Calculated properties

Compound & Symmetry & Theory & Remark & Formation energy [eV per atom] \\
\hline
hexagonal Sr2NiAu & No. 194 & r2SCAN+rVV10 & - & -0.3 \\
tetragonal CuPtNiGa & No. 129 & mBEEF & doubtful: it includes the strain energy of another functional's geometry & -0.3 \\
tetragonal Lu2MnIr4As3 & No. 115 & HSE & not the ground state; doubtful: it includes the strain energy of another functional's geometry & -0.8 \\
trigonal CdAl2SnO6 & No. 164 & PBEsol+D3 & doubtful: it includes the strain energy of another functional's geometry & -2.1 \\
rhombohedral Y3TiO6 & No. 146 & r2SCAN+D3(BJ)-ATM & - & -3.7 \\
monoclinic Cd3SnSSe3 & No. 8 & MACE-MPA-0 (machine-learned potential) & - & -0.5 \\
orthorhombic Hf3Rh & No. 63 & r2SCAN+SOC & - & -0.4 \\
tetragonal BiPOS2 & No. 129 & PBEsol+D3 & doubtful: it includes the strain energy of another functional's geometry & -0.6 \\
Co4Ru3Al & Cm & MACE-MPA-0 (machine-learned potential) & - & 0.0 \\
rhombohedral Ti4SiC2N3 & No. 160 & GGA-PBEsol & - & -1.2 \\
orthorhombic FeNi7B4 & No. 35 & HSE & doubtful & -0.2 \\
rhombohedral LiScPb2O6 & No. 146 & RPA@r2SCAN & doubtful: it includes the strain energy of another functional's geometry & -1.8 \\